Simulation summary

Compound  Space group  Case  Theory  Remark  Result
MgSnAsP  I212121  Li on Mg's site  the study of a defect (r2SCAN+rVV10, against HSE06's band edges)  -  defect's formation energy in mid-gap, under the growth that favours it 0.80 eV
Sr₂BaO₃  #164  -  DFT-r2SCAN  -  magnetic moment 0.00 μB/atom
Gd₂Te₄O₁₁  #15  -  DFT-r2SCAN  -  magnetic moment 0.00 μB/atom
PrCoC2  Cc  (010) surface  RPBE  -  adsorption energy of N by RPBE -0.36 eV
CoZr₄₈Si₁₅  #1  -  DFT-r2SCAN  the magnetic order is undecided  magnetic moment 0.00 μB/atom
NbSn₈Pb₂₃Te₃₂  #8  -  r2SCAN+rVV10  the magnetic order is undecided  magnetic moment 0.05 μB/atom
(10-10) SnZr₃N₂ surface  #194  -  DFT-r2SCAN  -  surface energy 1.51 J/m2
(10-14) NbTiC₂ surface  #166  -  DFT-r2SCAN  -  work function 3.83 eV
Ba3Bi2MgO9  P63/mmc  (10-12) surface  r2SCAN+rVV10  -  surface energy 1.17 J/m2
Y₃RuP₄O₁₆  #1  -  HSEsol  -  calculated band gap 3.10 eV
PaSc3Ru3  R3m  (10-11) surface  RPA, on RPBE's structures  -  adsorption energy of CO in the RPA -1.82 eV
Ga₃CoMg₂  #63  -  DFT-r2SCAN  the magnetic order is undecided  magnetic moment 0.00 μB/atom
CuDyGe  #186  -  DFT-r2SCAN  -  formation energy -0.78 eV/atom
GaCuCa₂  #11  -  DFT-r2SCAN  -  energy of the cheapest swap of two unlike atoms 0.17 eV
Zr₂AsTe₂  #166  -  r2SCAN+D4  -  bulk modulus 39 GPa
Al4SnO7  Pmn21  -  r2SCAN+rVV10  -  shear modulus 37 GPa; Young's modulus 91 GPa